Calculated properties

At the PBEsol+DMFT at 600 K, paramagnetic level, MgMn3Te4 (space group Fdd2) (double counting: following, kelvin: 600) shows a DMFT bandgap E$_{g}$ in the PM phase of 1.3 eV, a largest screened local moment along one axis from paramagnetic DMFT of 4.8 μB and a maximum DMFT instantaneous local moment √⟨m_z²⟩ of 4.80 μB.
At the PBEsol+DMFT at 600 K, paramagnetic level, the Th-Co-Cu compound ThCo$_{3}$Cu$_{2}$ (space group No. 191) (double counting: following, kelvin: 600) shows a DMFT bandgap E$_{g}$ in the PM phase of 0.0 eV, a DMFT mass enhancement of 2.1, a linear specific-heat coefficient γ (DMFT, per f.u.) of 62.0 mJ/(mol K²), a largest screened local moment along one axis from paramagnetic DMFT of 0.6 μB and a maximum DMFT instantaneous local moment √⟨m_z²⟩ of 1.52 μB.
At the PBEsol+DMFT at 600 K with a fixed double counting, paramagnetic level, Cr23C6-type Fe$_{23}$B$_{6}$ (double counting: fixed, kelvin: 600) shows a DMFT bandgap E$_{g}$ in the PM phase of 0.0 eV, a local magnetic moment at long times in dynamical mean-field theory of 2.2 μB and an equal-time local moment from DMFT of 2.58 μB.
According to PBEsol+DMFT at 600 K with a fixed double counting, paramagnetic, the Nb-V-Co-Zn compound NbVCo$_{4}$Zn$_{2}$ (space group No. 123) (double counting: fixed, kelvin: 600) has a DMFT bandgap E$_{g}$ in the PM phase of 0.0 eV, a DMFT mass enhancement of 1.6, a linear specific-heat coefficient γ (DMFT, per f.u.) of 35.0 mJ/(mol K²), a largest screened local moment along one axis from paramagnetic DMFT of 0.4 μB and a maximum DMFT instantaneous local moment √⟨m_z²⟩ of 1.86 μB.
According to PBEsol+DMFT at 600 K, paramagnetic, CsMnP (space group P4/nmm) (double counting: following, kelvin: 600) has a DMFT bandgap E$_{g}$ in the PM phase of 0.6 eV, a largest screened local moment along one axis from paramagnetic DMFT of 4.5 μB and a maximum DMFT instantaneous local moment √⟨m_z²⟩ of 4.56 μB.
According to PBEsol+DMFT at 600 K with a fixed double counting, paramagnetic, Fe$_{7}$Ge (iron germanide) (space group No. 229) (double counting: fixed, kelvin: 600) has a DMFT bandgap E$_{g}$ in the PM phase of 0.0 eV, a largest screened local moment along one axis from paramagnetic DMFT of 2.3 μB and a maximum DMFT instantaneous local moment √⟨m_z²⟩ of 2.59 μB.
At the PBEsol+DMFT at 600 K with a fixed double counting, paramagnetic level, Ac2CuO4 (space group I4/mmm) (double counting: fixed, kelvin: 600) shows a DMFT bandgap E$_{g}$ in the PM phase of 0.0 eV, a DMFT mass enhancement of 1.6, a linear specific-heat coefficient γ (DMFT, per f.u.) of 3.2 mJ/(mol K²), a largest screened local moment along one axis from paramagnetic DMFT of 0.2 μB and a maximum DMFT instantaneous local moment √⟨m_z²⟩ of 0.75 μB.
According to PBEsol+DMFT at 600 K with a fixed double counting, paramagnetic, Sc$_{3}$VH$_{11}$ (scandium vanadium hydride) (space group No. 123) (double counting: fixed, kelvin: 600) has a DMFT bandgap E$_{g}$ in the PM phase of 0.0 eV, a DMFT mass enhancement of 1.8, a linear specific-heat coefficient γ (DMFT, per f.u.) of 27.5 mJ/(mol K²), a largest screened local moment along one axis from paramagnetic DMFT of 1.3 μB and a maximum DMFT instantaneous local moment √⟨m_z²⟩ of 2.23 μB.